HSE06 run on wolframite InTaO4 in P2/c, Nb substituting for Ta, 1 in 4 finished: lattice constant a = 4.839 Å, lattice constant b = 5.796 Å, lattice constant c = 5.158 Å, mean distance from the doped site to its 6 nearest neighbours = 1.997 Å, change in volume per atom = -0.091 %
PBEsol run on SrIn2SnO6 in R3, neutral In-on-Sn antisite, 40-atom cell finished: net spin moment of the cell = 1 μB, largest spin moment on one atom = 0.155 μB